Simulation summary

DFT (LDA) run on SrCaTe4 (space group P4/nbm), (100) surface, 3.4 Å film (remark: doubtful: it includes the strain energy of another functional's geometry) finished: γ_surf = 0.7 J/m^2
DFT-PBEsol run on monoclinic K2Li2RhO4 (space group C2/m, No. 12), F_{O} (3-fold site), 1/16 substitution finished: energy of substitution = -1.1 eV
DFT-PBEsol run on tetragonal Zr2AuAg (space group I4/mmm, No. 139), (100) slab, 10.6 Å slab finished: calculated electronic band gap = 0.0 eV
AM05 run on monoclinic Li2MnF5 (space group C2/c, No. 15), Li_{i} (q = 0), 32-site supercell finished: net spin magnetisation per cell = 0.961 μB, maximum local spin moment = 4.470 μB
r2SCAN+D3(BJ) run on Ca3SiO5 (space group P63mc), Cl substituting for O (site 3 of 3), 1 in 20 finished: net spin magnetisation per cell = 1 μB, maximum local spin moment = 0.072 μB
DFT-PBEsol run on triclinic SbAs3N4O4 (space group P1, No. 1) finished: directionally averaged hole effective mass (harmonic mean) = 2.105 m0, shear modulus (VRH average) = 19.48 GPa, Hill-averaged Young's modulus = 48.88 GPa, ω_max(Γ) of the simulation cell = 941.6 cm⁻¹, energy relative to the composition-weighted average of SbNO and AsNO in their Cc forms = 0.609 meV/atom, Poisson's ratio (Voigt–Reuss–Hill average) = 0.255
SevenNet-0 (machine-learned potential) run on orthorhombic TiCoAl (space group Cmcm, No. 63), (001) slab, 4.0 Å slab finished: γ_surf = 1.9 J/m^2
DFT-r2SCAN run on K2Te3 (space group Pnma), Ba substituting for K, 1 in 16 finished: lattice parameter along the a axis = 16.25 Å, b lattice parameter = 10.10 Å, cell length c = 4.749 Å, average distance from the dopant site to its 8 nearest neighbors = 3.626 Å, change in cell volume per atom = 0.353 %
DFT-r2SCAN run on orthorhombic MnRh6Cd3In2 (space group Cmmm, No. 65) finished: electronic density of states near the Fermi level (within about 0.4 eV) = 0.554 states/eV per atom, near-E_F spin polarization = 12.02 %, maximum local spin moment = 4.108 μB, energy relative to the composition-weighted average of MnRh6In5 and MnRh6Cd5 in their Cmmm forms = -20.86 meV/atom
mBEEF run on orthorhombic YNiIn2 (space group Cmcm, No. 63), (001) slab, 14.5 Å slab finished: calculated electronic band gap = 0.0 eV
DFT-PBEsol run on layered perovskite potassium tetrafluorozincate, O_{F} (6-fold site), 1/20 substitution finished: net spin magnetisation per cell = 1 μB, maximum local spin moment = 0.644 μB
DFT-PBEsol run on tetragonal Ti2PdNi2 (space group P4/mbm, No. 127), (100) slab, 10.1 Å slab finished: γ_surf = 2.4 J/m^2